Computed values

| compound | system | method | remark | result |
|---|---|---|---|---|
| amorphous In-Ga-Zn oxide (In:Ga:Zn = 4:1:1) | In atom (bonded to 5 O; 3.70 Å from the defect) at interstitial H (charge +1; as a hydroxyl; nearest metals Ga at 2.4 Å, In at 2.6 Å, In at 2.6 Å, In at 2.9 Å and Ga at 3.2 Å) | HSE06 on r²SCAN geometries | such values missed their lab check, which had only other elements; a learned potential made the glass | ¹¹⁵In quadrupolar coupling constant C_Q 282 MHz |
| a-InGaZnO (In:Ga:Zn = 3:1:1) | In atom (bonded to 5 O at 2.06 to 2.19 Å), quenched, defect-free, sample ID 1 | r²SCAN with semicore states | such values missed their lab check, which had only other elements; a learned potential made the glass; the sign means little, as η is near 1 | ¹¹⁵In quadrupolar coupling constant C_Q -121 MHz |
| a-InGaZnO (In:Ga:Zn = 10:1:1) | In atom (bonded to 6 O; 3.80 Å from the defect) at interstitial H (charge -1; as H on metal; nearest metals In at 1.8 Å, In at 1.9 Å, Ga at 3.1 Å, Ga at 3.3 Å and In at 3.3 Å) | HSE06 on r²SCAN geometries | such values missed their lab check, which had only other elements; a learned potential made the glass; usually not the lowest form at this charge; includes a lasting rearrangement of the glass | ¹¹⁵In quadrupolar coupling constant C_Q 376 MHz |
| amorphous In-Ga-Zn oxide (In:Ga:Zn = 2:1:2) | In atom (bonded to 5 O at 2.12 to 2.25 Å), defect-free, quenched sample 2 | LAK on r²SCAN geometries | such values missed their lab check, which had only other elements; a learned potential made the glass | ¹¹⁵In quadrupolar coupling constant C_Q -177 MHz |
| amorphous InGaZnO4 generated with a cooling rate of 3 K/ps | In atom (bonded to 6 O at 2.04 to 2.37 Å), quenched, defect-free, sample ID 1 | r²SCAN | such values missed their lab check, which had only other elements; a learned potential made the glass; the sign means little, as η is near 1 | ¹¹⁵In quadrupolar coupling constant C_Q 165 MHz; EFG asymmetry parameter η 0.93 |
| a-InGaZnO (In:Ga:Zn = 4:2:3) | In atom (bonded to 4 O; to 5 O without the defect; 2.43 Å from the defect) at an O vacancy holding one H (charge +1; as H on metal; the missing O was bonded to 3 In; nearest metals In at 2.1 Å, In at 2.2 Å, In at 2.4 Å, In at 3.1 Å and In at 3.2 Å) | LAK on r²SCAN geometries | such values missed their lab check, which had only other elements; a learned potential made the glass | ¹¹⁵In quadrupolar coupling constant C_Q 193 MHz |
| a-In2O3 | In atom (bonded to 6 O at 2.11 to 2.37 Å) (the lower in coupling of 2 such), quenched, defect-free, sample ID 3 | r²SCAN with semicore states | such values missed their lab check, which had only other elements; a learned potential made the glass | ¹¹⁵In quadrupolar coupling constant C_Q -220 MHz |
| amorphous In-Zn oxide (In:Zn = 1:1) | In atom (with a share of the trapped electrons; neighbours O at 2.12, 2.13, 2.17, 2.23 and 2.28 Å; nearest metal Zn at 2.82 Å; 2.1 Å from the defect) at an O vacancy (charge 0; the missing O was bonded to 3 In and 1 Zn; nearest metals Zn at 1.9 Å, In at 2.1 Å, In at 2.2 Å, In at 2.7 Å and Zn at 3.3 Å) | r²SCAN | such values missed their lab check, which had only other elements; a learned potential made the glass; the structure isn't a minimum in HSE06; it may ionize in a larger cell | ¹¹⁵In quadrupolar coupling constant C_Q 109 MHz; EFG asymmetry parameter η 0.45 |
| non-crystalline In-Ga oxide of metal composition In:Ga = 2:1 | In atom (bonded to 5 O at 2.05 to 2.39 Å), quenched, defect-free, sample ID 2 | r²SCAN with semicore states | such values missed their lab check, which had only other elements; a learned potential made the glass; the sign means little, as η is near 1 | ¹¹⁵In quadrupolar coupling constant C_Q -302 MHz |
| a-InGaZnO (In:Ga:Zn = 5:1:6) | In atom (bonded to 6 O at 2.18 to 2.24 Å), quenched, defect-free, sample ID 2 | r²SCAN with semicore states | such values missed their lab check, which had only other elements; a learned potential made the glass | ¹¹⁵In quadrupolar coupling constant C_Q 136 MHz |
| non-crystalline In-Ga oxide of metal composition In:Ga = 1:2 | In atom (bonded to 5 O at 2.06 to 2.34 Å), quenched, defect-free, sample ID 1 | LAK on r²SCAN geometries | such values missed their lab check, which had only other elements; a learned potential made the glass | ¹¹⁵In quadrupolar coupling constant C_Q -169 MHz |
| a-InGaZnO (In:Ga:Zn = 2:1:1) | In atom (bonded to 5 O at 2.04 to 2.19 Å), quenched, defect-free, sample ID 5 | r²SCAN with semicore states | such values missed their lab check, which had only other elements; a learned potential made the glass | ¹¹⁵In quadrupolar coupling constant C_Q 291 MHz |